Calculated properties

At the r²SCAN+rVV10 shifted to the HSE06 gap level, BaAgSeBr (space group R-3m) shows a calculated offset of the absorption onset above the band gap of 0.01 eV, a direct-transition absorption onset at α = 10 × 10⁴ cm⁻¹ of 3.41 eV, an α at 589 nm (direct transitions only) of 0.00 per μm and an ideal solar conversion efficiency of a 0.5 micron thick PV cell without phonon-assisted absorption of 12.3 %.
According to r²SCAN shifted to the HSE06 gap, TlPtF6 (space group R-3) has a calculated offset of the absorption onset above the band gap of 0.12 eV, a direct-transition absorption onset at α = 10 × 10⁴ cm⁻¹ of 2.86 eV, an α at 589 nm (direct transitions only) of 0.00 per μm and an ideal solar conversion efficiency of a 0.5 micron thick PV cell without phonon-assisted absorption of 8.6 %.
At the r²SCAN shifted to the HSE06 gap level, Ag₂CdO₄ (space group I4₁/a) shows a calculated offset of the absorption onset above the band gap of 0.03 eV, a direct-transition absorption onset at α = 10 × 10⁴ cm⁻¹ of 2.98 eV, an α at 589 nm (direct transitions only) of 0.00 per μm and an ideal solar conversion efficiency of a 0.5 micron thick PV cell without phonon-assisted absorption of 18.4 %.
According to r²SCAN+U shifted to the HSE06 gap, CaLa9Cr5Ti5O30 (space group P1) has a calculated offset of the absorption onset above the band gap of 0.13 eV, a direct-transition absorption onset at α = 10 × 10⁴ cm⁻¹ of 1.94 eV, an α at 589 nm (direct transitions only) of 7.3 per μm and an ideal solar conversion efficiency of a 0.5 micron thick PV cell without phonon-assisted absorption of 25.2 %.